Calculations on the neutral complex [Ge(C₇H₅O₃)(OH)₃(H₂O)] in water (trigonal bipyramidal, singlet, ligand bound by 1 carboxyl O, protonated at phenolic O; ligand, in any protonation state: salicylate) with ωB97M-V/SMD//B3LYP-D4 with no outer waters yield a net atomic charge of germanium from intrinsic atomic orbitals of 1.75 e, an intrinsic atomic orbital charge on the salicylate ligand of -0.55 e, an IAO charge per coordinated OH group (avg.) of -0.47 e, a sum of IAO atomic charges over the coordinated water molecule of 0.20 e and a net atomic charge of the most positive H from IAO population analysis of 0.445 e.

Calculations on [Ge(H₃SiO₄)₂(OH)₄]²⁻(aq) (octahedral, singlet, ligand bound by 2 O, protonated at O ×6; ligand, in any protonation state: silicate) with ωB97M-V/SMD//B3LYP-D4 with no outer waters yield a net atomic charge of germanium from intrinsic atomic orbitals of 1.65 e, a mean intrinsic atomic orbital (IAO) charge per H₃SiO₄ ligand of -0.77 e, an IAO charge per coordinated OH group (avg.) of -0.53 e and a net atomic charge of the most positive H from IAO population analysis of 0.418 e.

Calculations on aqueous [Ge(C4H4O6)(H2O)] (distorted trigonal pyramidal, singlet, ligand bound by 1 alcohol O and 1 carboxyl O, protonated at alcohol O and carboxyl O; ligand, in any protonation state: L-tartrate) with ωB97M-V/SMD//B3LYP-D4 with no outer waters yield a net atomic charge of germanium from intrinsic atomic orbitals of 0.94 e, an IAO charge on the (2R,3R)-tartrate ligand of -1.10 e, a sum of IAO atomic charges over the coordinated water molecule of 0.16 e and a net atomic charge of the most positive H from IAO population analysis of 0.437 e.